At the HSE06+SOC level, the Ge–Si₀.₄₆₈₇₅Ge₀.₄₀₆₂₅Sn₀.₁₂₅ heterointerface (substrate: Ge(110)) shows a ΔEc (Si₀.₄₆₈₇₅Ge₀.₄₀₆₂₅Sn₀.₁₂₅ relative to Ge) of -0.122 eV, a ΔEv (Ge relative to Si₀.₄₆₈₇₅Ge₀.₄₀₆₂₅Sn₀.₁₂₅) of 0.194 eV, a calculated Eg(Ge) of 0.716 eV and a calculated Eg(Si₀.₄₆₈₇₅Ge₀.₄₀₆₂₅Sn₀.₁₂₅) of 0.789 eV.

According to r2SCAN+rVV10 with HSE06 band edges, Pm-3m Ca3SnO(110) on R-3m KErS2(10-14) (remark: 4f levels left out) has a ΔEv (Ca₃SnO relative to KErS₂) of 3.39 eV and a ΔEc (Ca₃SnO relative to KErS₂) of 0.44 eV.

According to r2SCAN with HSE06 band edges, a Zr₃Tl/Al₂O₃ stack (remark: a learned potential made the glass; doubtful) has a hole injection barrier of 4.488 eV.

At the r2SCAN+rVV10 level, the La₂O₃(0001) [P3̄m1]/WSi₂(110) [I4/mmm] interface (remark: this method missed its lab check) shows an out-of-plane electronic dielectric constant of the film of 4.42.

At the r2SCAN+rVV10 level, the Hf₂Te(100) [C2/m]/Nb₃Pt(110) [Pm3̄n] interface shows a work of separation of 2.97 J/m2, a shortest nearest-neighbor distance across the interface of 2.80 Å and a work function difference (Hf₂Te minus Nb₃Pt) of -0.02 eV.

According to r2SCAN+rVV10, the AgScSe₂(0001) [P3̄m1]/Ta₃N₅(001) [Cmcm] interface has a work of separation of 1.35 J/m2, a shortest nearest-neighbor distance across the interface of 2.18 Å and an interface dipole barrier of -0.32 eV.

According to DFT-r2SCAN, crystalline Pd3Pt on amorphous HfO2 with 7 O/nm² between them (remark: a learned potential made the glass; this method failed its lab check) has a metal gate effective work function of 6.551 eV.

At the r2SCAN+rVV10 level, the Ge₂Sb₂Te₅(0001) [P3̄m1]/PbSe(111) [Fm3̄m] interface shows a work of separation of 0.36 J/m2, a shortest nearest-neighbor distance across the interface of 3.44 Å and an interface dipole barrier of 0.29 eV.

According to r2SCAN+rVV10 with HSE06 band edges, a GaSb(100) [F4̄3m]/CdSe(100) [F4̄3m] heterostructure, coincidence cell 3 has a ΔEv (GaSb relative to CdSe) of 1.14 eV.

At the a dielectric-dependent hybrid+SOC level, the β-AlGaO₃–β-Ga₁.₇₅In₀.₂₅O₃ heterointerface (substrate: β-Ga₂O₃(010)) (remark: this method failed a lab check: barrier for holes) shows a ΔEv (β-AlGaO3 relative to β-Ga1.75In0.25O3) of 0.017 eV.

According to r2SCAN+rVV10, Cmcm DyCl3(021) on Fm-3m CeO2(111) has a work of separation of 0.45 J/m2, a shortest nearest-neighbor distance across the interface of 2.30 Å and an interface dipole barrier of 1.26 eV.

According to r2SCAN+rVV10, the RuAl(110) [Pm3̄m]/PtAl(110) [P2₁3] interface has a work of separation of 3.40 J/m2, a shortest nearest-neighbor distance across the interface of 2.33 Å and a work function difference (RuAl minus PtAl) of 0.10 eV.

According to r2SCAN+rVV10 with HSE06 band edges, a Cu₂HgSiTe₄(001) [I4̄2m]/ZnRh₂O₄(100) [Fd3̄m] heterostructure has a ΔEv (Cu₂HgSiTe₄ relative to ZnRh₂O₄) of 0.93 eV and a ΔEc (Cu₂HgSiTe₄ relative to ZnRh₂O₄) of -1.31 eV.

At the DFT-r2SCAN level, a Sc₃RuC₄/6H-SiC(0001̄) Schottky contact shows an interface energy per unit area of 1.49 J/m2.

According to r2SCAN+rVV10, the WC(101̄1) [P6̄m2]/Rb₂PtS₂(011) [Immm] interface (remark: this method failed a lab check: work of separation) has a work of separation of 0.78 J/m2.

According to r2SCAN+rVV10 with HSE06 band edges, a MgGeAs₂(001) [I4̄2d]/TiS₂(0001) [P3̄m1] heterostructure has a ΔEv (MgGeAs₂ relative to TiS₂) of -0.81 eV and a ΔEc (MgGeAs₂ relative to TiS₂) of 0.09 eV.